DFT results

* the gas-phase dissociation TaCl5(thf)⁻ → TaCl5⁻ + THF, thf: tetrahydrofuran: ωB97M-V//ωB97X-D3(BJ) (remark: not checked against measurements) dissociation energy at 0 K 0.79 eV
* 2H-WSe2 (P63/mmc) with P on 1.56% of the Se sites (5.0×10²⁰ cm⁻³), bulk layered crystal, periodic array of neutral dopants, at the undoped r2SCAN+rVV10 lattice, no spin-orbit coupling: r2SCAN on r2SCAN+rVV10 geometries (remark: the same calculation in HSE06 missed its lab check) calculated change in the band gap (undoped host with as many holes in jellium) 0.007 eV